Simulation summary

RPBE on r²SCAN geometries gives bismuth interstitial in amorphous Ta<sub>36</sub>Si<sub>14</sub>N<sub>50</sub> (relaxed from the largest voids, mean over sites) (remark: the same calculation in r2SCAN missed its lab check; a learned potential made the glass; some hops end in hardly any well; the glass settled further at some sites; an estimate, as the glass settled further at some sites; other atoms move most in some hops; single hops understate the barrier to diffusion) a solution energy at the saddle point of the lowest-barrier hop, relative to bulk Bi of 4.69 eV. RPBE on r²SCAN geometries gives magnesium interstitial in amorphous Pd<sub>80</sub>Si<sub>20</sub> (relaxed from the largest voids, mean over sites) (remark: not checked against measurements; a learned potential made the glass; other atoms move most in some hops) a solution energy at the saddle point of the lowest-barrier hop, relative to bulk Mg of -0.19 eV. RPBE on r²SCAN geometries predicts that silver interstitial in amorphous W<sub>2</sub>N (relaxed from the largest voids, mean over sites) (remark: the same calculation in r2SCAN missed its lab check; a learned potential made the glass; other atoms move most in some hops; the glass settled further at some sites; an estimate, as the glass settled further at some sites; single hops understate the barrier to diffusion) has a solution energy at the saddle point of the lowest-barrier hop, relative to bulk Ag of 3.26 eV.